Calculated properties

| compound | space group | case | theory | ionization energy [eV] |
|---|---|---|---|---|
| orthorhombic Sc4AlN5(010) surface | #71 | slab thickness = 6.7 Å | r2SCAN | 3.80 |
| tetragonal ZrO2(100) surface | #137 | slab thickness = 10.8 Å | LAK | 6.17 |